Calculated properties

According to transition-state theory on r²SCAN+rVV10, the reaction O-H* + Ru(EtCp)(dmpd) → O-Ru(EtCp)* + Hdmpd (Ru(EtCp)(dmpd) = (2,4-dimethylpentadienyl)(ethylcyclopentadienyl)ruthenium) on β-Si3N4(0001) with 6.0 OH and 6.0 NH per nm² (1.50 nm² cell, gas at 10 Pa) (remark: not checked against measurements; the slab has a lower form) has an EA (Arrhenius) for volatile product desorption at 250 °C of 1.57 eV, a log10(ν_des / s⁻¹) of the gaseous product at 250 °C of 20.9 and a log10 of the desorption rate constant of the gaseous product in s⁻¹ at 250 °C of 5.8. At the transition-state theory on rev-vdW-DF2//r²SCAN+rVV10 level, the reaction O-H* + Ru(acac)2(CO)2 → O-Ru(acac)(CO)2* + Hacac (Ru(acac)2(CO)2 = bis(acetylacetonato)dicarbonylruthenium) on a-SiO2 with a surface OH coverage of 4.1 per nm² (in-plane cell area 1.45 nm², pressure of the gas 10 Pa) (remark: not checked against measurements; one patch of a glass that a learned potential made; the slab has a lower form) shows an EA (Arrhenius) for volatile product desorption at 250 °C of 1.66 eV and a log10 of the desorption rate constant of the gaseous product in s⁻¹ at 250 °C of 2.9. At the transition-state theory on optB88-vdW//r²SCAN+rVV10 level, the reaction C4H9S* + H2O → BuSH + OH* at a full inhibitor layer of butanethiol (bound by BuSH → C4H9S* + ½ H2; 5.9 per nm²) on clean Mo(110) surface (in-plane cell area 1.54 nm², pressure of the gas 10 Pa) (remark: r2SCAN+rVV10 missed its lab check on layers' densities and losses) shows an EA (Arrhenius) for volatile product desorption at 250 °C of 1.28 eV and a log10 of the desorption rate constant of the gaseous product in s⁻¹ at 250 °C of 7.1. According to transition-state theory on optB88-vdW//r²SCAN+rVV10, the reaction O-H* + RuCpEt(CO)2 → O-Ru(C5H5)(CO)2* + C2H6 (RuCpEt(CO)2 = dicarbonyl(cyclopentadienyl)(ethyl)ruthenium) on amorphous Ta2O5 with 4.7 OH per nm² (1.27 nm² cell, gas at 10 Pa) (remark: not checked against measurements; one patch of a glass that a learned potential made; the slab has a lower form) has an EA (Arrhenius) for volatile product desorption at 250 °C of 0.21 eV and a log10 of the desorption rate constant of the gaseous product in s⁻¹ at 250 °C of 11.9. At the transition-state theory on ωB97M-V//r²SCAN+rVV10 level, the reaction O-H* + Hf(MeCp)2Me2 → O-Hf(MeCp)2Me* + CH4 (Hf(MeCp)2Me2 = dimethylbis(methylcyclopentadienyl)hafnium) at a full inhibitor layer of acetic acid (bound by AcOH + OH* → C2H3O2* + H2O; 6.7 per nm²), less one molecule per cell, on a-HfO2 with a surface OH coverage of 6.7 per nm² (in-plane cell area 1.19 nm², pressure of the gas 10 Pa) (remark: not checked against measurements; a surface atom is drawn up, over an unknown barrier; one patch of a glass that a learned potential made; with estimated vibrations) shows an EA (Arrhenius) for volatile product desorption at 250 °C of 0.01 eV and a log10 of the desorption rate constant of the gaseous product in s⁻¹ at 250 °C of 12.8. At the transition-state theory on optB88-vdW//r²SCAN+rVV10 level, the reaction OH* + BuSH → SBu* + H2O (BuSH = butanethiol) on GaN(0001) with three OH and one H2O per four surface Ga atoms (in-plane cell area 1.05 nm², pressure of the gas 10 Pa) (remark: not checked against measurements; other bonds change too; the polar slab has an unscreened field; the slab has a lower form) shows an EA (Arrhenius) for volatile product desorption at 250 °C of 0.46 eV and a log10 of the desorption rate constant of the gaseous product in s⁻¹ at 250 °C of 12.1. At the transition-state theory on rev-vdW-DF2//r²SCAN+rVV10 level, the reaction OH* + BuCCH → C6H9* + H2O (BuCCH = 1-hexyne) on a-Al2O3 with a surface OH coverage of 7.2 per nm² (in-plane cell area 1.11 nm², pressure of the gas 10 Pa) (remark: not checked against measurements; one patch of a glass that a learned potential made; the slab has a lower form) shows an EA (Arrhenius) for volatile product desorption at 250 °C of 0.94 eV and a log10 of the desorption rate constant of the gaseous product in s⁻¹ at 250 °C of 7.7. According to transition-state theory on optB88-vdW//r²SCAN+rVV10, the reaction N-H* + PCl3 → N-PCl2* + HCl on a-Si2N2O with NH2, OH and NH surface densities of 1.7, 3.4 and 3.4 nm⁻² (in-plane cell area 1.18 nm², pressure of the gas 10 Pa) (remark: not checked against measurements; its edge-sharing tetrahedra may be unusually reactive; one patch of a glass that a learned potential made; the adsorbed by-product has given its proton to another atom; the slab has a lower form) has an EA (Arrhenius) for volatile product desorption at 250 °C of 0.62 eV and a log10 of the desorption rate constant of the gaseous product in s⁻¹ at 250 °C of 10.5. At the transition-state theory on optB88-vdW//r²SCAN+rVV10 level, the reaction C4H12NOSi* + H2O → C4H13NOSi + OH* at a full inhibitor layer of bis(dimethylamino)dimethylsilane (bound by SiMe2(NMe2)2 + H* → SiC4H12N* + C2H7N; 2.0 per nm²) on a-TiO2 with a surface OH coverage of 4.1 per nm² (in-plane cell area 1.46 nm², pressure of the gas 10 Pa) (remark: r2SCAN+rVV10 missed its lab check on layers' densities and losses; one patch of a glass that a learned potential made) shows an EA (Arrhenius) for volatile product desorption at 250 °C of 1.54 eV and a log10 of the desorption rate constant of the gaseous product in s⁻¹ at 250 °C of 5.6. According to transition-state theory on r²SCAN+rVV10, the reaction O-H* + MoO2Cl2 → O-MoO2Cl* + HCl on 4H-SiC(0001) slab with every top-layer silicon atom terminated by one OH group (in-plane cell area 0.98 nm², pressure of the gas 10 Pa) (remark: not checked against measurements; on the hexagonally stacked one of this polytype's two terraces) has an EA (Arrhenius) for volatile product desorption at 250 °C of 0.26 eV, a log10(ν_des / s⁻¹) of the gaseous product at 250 °C of 14.4 and a log10 of the desorption rate constant of the gaseous product in s⁻¹ at 250 °C of 11.9. At the transition-state theory on optB88-vdW//r²SCAN+rVV10 level, the reaction O-H* + Ru(EtCp)(dmpd) → O-Ru(EtCp)* + Hdmpd (Ru(EtCp)(dmpd) = (2,4-dimethylpentadienyl)(ethylcyclopentadienyl)ruthenium) on Cu2O(100) with 5.6 bridging OH per nm² (a model of copper's native oxide) (1.43 nm² cell, gas at 10 Pa) (remark: not checked against measurements) shows an EA (Arrhenius) for volatile product desorption at 250 °C of 0.80 eV and a log10 of the desorption rate constant of the gaseous product in s⁻¹ at 250 °C of 12.0. At the transition-state theory on optB88-vdW//r²SCAN+rVV10 level, the reaction O-H* + SiMe3(NMe2) → O-SiMe3* + HNMe2 (SiMe3(NMe2) = (dimethylamino)trimethylsilane) on hydroxylated rutile SnO2(110), with 4.7 terminal OH and 4.7 bridging OH per nm² (1.29 nm² cell, gas at 10 Pa) (remark: not checked against measurements; a lower, reacted state exists; sensitive to the slab's thickness) shows an EA (Arrhenius) for volatile product desorption at 250 °C of 0.52 eV and a log10 of the desorption rate constant of the gaseous product in s⁻¹ at 250 °C of 11.0. At the transition-state theory on r²SCAN+rVV10 level, the reaction [C6H6N]* + Hf(MeCp)2Me(OMe) → Me* + [C6H6N]Hf(MeCp)2(OMe) (Hf(MeCp)2Me(OMe) = methoxo(methyl)bis(methylcyclopentadienyl)hafnium) at a full inhibitor layer of aniline (bound by aniline → C6H6N* + ½ H2; 5.4 per nm²), less one molecule per cell, on clean Cu(111) surface (in-plane cell area 1.48 nm², pressure of the gas 10 Pa) (remark: not checked against measurements; a surface atom is drawn up, over an unknown barrier; the separated products may be too high; with estimated vibrations) shows an EA (Arrhenius) for volatile product desorption at 250 °C of 0.91 eV, a log10(ν_des / s⁻¹) of the gaseous product at 250 °C of 19.6 and a log10 of the desorption rate constant of the gaseous product in s⁻¹ at 250 °C of 10.9. According to transition-state theory on HSE06-D3(BJ)//r²SCAN+rVV10, the reaction O-H* + Hf(NMe2)4 → O-Hf(NMe2)3* + HNMe2 (Hf(NMe2)4 = tetrakis(dimethylamido)hafnium) at a full inhibitor layer of aniline (bound by aniline + OH* → C6H6N* + H2O; 2.7 per nm²), less one molecule per cell, on a-MoO3 surface (4.1 OH nm⁻²) representing the native oxide of molybdenum (in-plane cell area 1.46 nm², pressure of the gas 10 Pa) (remark: not checked against measurements; one patch of a glass that a learned potential made; with estimated vibrations) has an EA (Arrhenius) for volatile product desorption at 250 °C of 1.08 eV and a log10 of the desorption rate constant of the gaseous product in s⁻¹ at 250 °C of 8.4. According to transition-state theory on r²SCAN+rVV10, the reaction [C2H6N]* + Ru(dmbd)(CO)3 → [C2H6N]Ru(dmbd)(CO)2* + CO (Ru(dmbd)(CO)3 = tricarbonyl(2,3-dimethylbutadiene)ruthenium) at a full inhibitor layer of bis(dimethylamino)dimethylsilane (bound by SiMe2(NMe2)2 → SiC4H12N* + C2H6N*; 1.1 per nm²), less one molecule per cell, on TiN (100), bare (in-plane cell area 1.78 nm², pressure of the gas 10 Pa) (remark: not checked against measurements; with estimated vibrations) has an EA (Arrhenius) for volatile product desorption at 250 °C of 0.32 eV, a log10(ν_des / s⁻¹) of the gaseous product at 250 °C of 15.7 and a log10 of the desorption rate constant of the gaseous product in s⁻¹ at 250 °C of 12.6. At the transition-state theory on ωB97M-V//r²SCAN+rVV10 level, the reaction OH* + EtOH → OEt* + H2O (EtOH = ethanol) on hydroxylated monoclinic ZrO2(-111), with 4.5 bridging OH per nm² (1.33 nm² cell, gas at 10 Pa) (remark: not checked against measurements; an upper limit) shows an EA (Arrhenius) for volatile product desorption at 250 °C of 1.21 eV and a log10 of the desorption rate constant of the gaseous product in s⁻¹ at 250 °C of 5.3.